DFT results

r2SCAN run on Sr3P2S8 (space group P-3) finished: E_f = -1.4 eV per atom
r2SCAN run on monoclinic O6Si2Ti (space group C2/c, No. 15) finished: E_f = -3.1 eV per atom
r2SCAN+D4 run on Hg3AsSe4I (space group P31c) finished: E_f = -0.2 eV per atom
r2SCAN+U run on orthorhombic CoIrO6Pt2 (space group Imma, No. 74) finished: E_f = -0.9 eV per atom
PBE run on triclinic MoNa4O5 (space group P-1, No. 2) finished: E_f = -1.9 eV per atom
r2SCAN run on monoclinic LiMo2O4 (space group P21/c, No. 14) finished: E_f = -2.0 eV per atom
r2SCAN+U run on orthorhombic CrF6PdRb (space group Pmmm, No. 47) finished: E_f = -2.5 eV per atom
r2SCAN run on tetragonal Ir2OsSc (space group P4/mmm, No. 123) finished: E_f = -0.4 eV per atom
r2SCAN+rVV10 run on orthorhombic potassium hydrogen disilicate (space group P212121, No. 19) finished: E_f = -2.6 eV per atom
r2SCAN run on monoclinic B2Ni2Th (space group C2/c, No. 15), nonmagnetic calculation finished: E_f = -0.5 eV per atom
r2SCAN run on cubic Ac2GeMgO6 (space group Fm-3m, No. 225) finished: E_f = -3.1 eV per atom
r2SCAN run on AgCoCrS3 (space group R3m) finished: E_f = -0.6 eV per atom
r2SCAN run on orthorhombic CaGe3NiTm (space group Pmmn, No. 59) finished: E_f = -0.7 eV per atom
r2SCAN run on cubic Mg3Pr (space group Fm-3m, No. 225) finished: E_f = -0.1 eV per atom [lab value: formation enthalpy = -0.121 eV/atom]
r2SCAN+rVV10 run on orthorhombic CdK2O2 (space group Pbcn, No. 60) finished: E_f = -1.3 eV per atom
PBE run on tetragonal GeHLaZn (space group P4/nmm, No. 129) finished: E_f = -0.6 eV per atom